| crystal | space group | system | theory | remark | result | experiment |
|---|---|---|---|---|---|---|
| LuAuO$_{2}$ | P6$_{3}$/mmc | - | DFT (r2SCAN) | - | volume 15.6 Å3/atom | - |
| ZrTa$_{2}$O$_{7}$ | Pnna | H$_{i}$ center | derived from HSE06, and from the study of a defect (r2SCAN, against HSE06's band edges) | - | ΔE$_{f}$(H⁺) for E$_{F}$ at the donor level of hydrogen 1.61 eV | - |
| Nb$_{2}$CS$_{2}$ | Cmmm | - | DFT (r2SCAN) | - | E$_{f}$ -0.71 eV/atom | - |
| Mn3Ge | P42/n | - | DFT (r2SCAN) | - | volume 14.9 Å3/atom | - |
| tantala | Cm | - | DFT (r2SCAN) | - | E$_{f}$ -3.05 eV/atom | Ta2O5 (β): formation enthalpy = -489 kcal/mol (powder, 298.15 K, combustion bomb calorimetry) |
| BaPtSi | I41md | - | DFT (r2SCAN) | - | E$_{f}$ -0.84 eV/atom | - |
| BiZnO$_{3}$ | R3 | - | DD-r2SCANH with spin-orbit coupling | - | calculated bandgap energy 1.73 eV | - |
| NaDyPd$_{6}$O$_{8}$ | Pm$\bar{3}$ | - | hybrid DFT (HSE06) | 4f levels left out | calculated smallest direct gap 0.47 eV | - |
| Al$_{3}$AsP$_{2}$ | Cmc2$_{1}$ | H$_{i}$ center | the study of a defect (r2SCAN+rVV10, against HSE06's band edges) | - | mid-gap defect formation energy in the most favourable chemical-potential limit 1.97 eV | - |
| Ti$_{6}$N$_{7}$ | P$\bar{3}$m1 | - | DFT (r2SCAN) | - | shear elastic modulus 184 GPa; Young's modulus (Y) 455 GPa | - |
| Mg5Ni2O8 | Immm | - | r2SCAN+U | - | shear elastic modulus 113 GPa; Young's modulus (Y) 275 GPa | - |
| bismuth dioxide | Pna2$_{1}$ | - | r2SCAN+rVV10 | - | E$_{f}$ -1.17 eV/atom | - |